Computed values

Interstitial Cu in MgZn2Te3 in Cc was studied in r2SCAN+rVV10, where its Cu-induced change in net cell magnetic moment (one atom added) equals 0.00 μ_B.

Interstitial Cu in Sc4In2O9 in P-3c1 was studied in r2SCAN meta-GGA, where its Cu-induced change in net cell magnetic moment (one atom added) equals 0.00 μ_B.

Interstitial Cu in Nd2Hf2O7 in Fd-3m was studied in r2SCAN meta-GGA (remark: 4f moments left out), where its Cu-induced change in net cell magnetic moment (one atom added) equals 1 μ_B.

Interstitial Cu in KNdO2 in R-3m was studied in r2SCAN meta-GGA (remark: 4f moments left out), where its Cu-induced change in net cell magnetic moment (one atom added) equals 1 μ_B.

Cu_i in Al3O3N in R-3m, #166 was studied in r2SCAN meta-GGA, where its Cu-induced change in net cell magnetic moment (one atom added) equals 1 μ_B.

Cu_i in ordered MgTe0.75S0.25 in Pmm2, #25 was studied in r2SCAN+rVV10, where its Cu-induced change in net cell magnetic moment (one atom added) equals 0.00 μ_B.